Computed values

Within r2SCAN+rVV10, Sn (100) deposited on YF$_3$ (010) (remark: this method failed a lab check: a work of adhesion's change between two substrates) is found to have a work of separation of 0.290 J/m², a min(W$_{sep}$, 2γ_metal) of 0.290 J/m² and an angle of contact of 121 deg. the interface between BaGe and Si (111) was studied in r²SCAN, where its interfacial energy equals 0.475 J/m². Within r2SCAN+rVV10 with HSE06 band edges, an AuSn$_4$ (010) (Ccce) contact on AgInTe$_2$ (001) (I$\bar{4}$2d) (remark: this method failed a lab check: a barrier's change between two metals on one substrate) is found to have a φ$_{Bn}$ of 0.510 eV and a φ$_{Bp}$ of 0.287 eV. CaO (100) (Fm$\bar{3}$m) deposited on ZnTe (110) (F$\bar{4}$3m) was studied in r2SCAN+rVV10, where its work of separation equals 0.365 J/m², its shortest nearest-neighbor distance across the interface equals 1.98 Å and its interface dipole potential step ΔV equals -1.89 eV.